DFT results

adsorbed MoO$_2$Cl$_2$ on bare Al(111), non-dissociative adsorption, θ = 0.91 nm⁻² by r2SCAN+rVV10 (remark: partly dissociated, with a bond stretched by over 18%; at best metastable, as a reacted form is lower in r2SCAN+rVV10) → shortest bond from adsorbate Mo to surface Al 2.48 Å, shortest bond from adsorbate Cl to surface Al 2.31 Å, shortest bond from adsorbate O to surface Al 1.79 Å, largest change in Mo-Cl bond length on adsorption 0.439 Å, largest change in Mo-O bond length on adsorption 0.184 Å
MoO$_2$Cl$_2$ on the bare RuAl(110) surface, non-dissociative adsorption, θ = 1.00 nm⁻² by r2SCAN+rVV10 (remark: partly dissociated, with a bond stretched by over 18%; at best metastable, as a reacted form is lower in r2SCAN+rVV10) → shortest bond from adsorbate Mo to surface Al 2.94 Å, shortest bond from adsorbate Mo to surface Ru 2.50 Å, shortest bond from adsorbate Cl to surface Ru 2.41 Å, shortest bond from adsorbate Cl to surface Al 2.46 Å, shortest bond from adsorbate O to surface Ru 2.10 Å, shortest bond from adsorbate O to surface Al 1.88 Å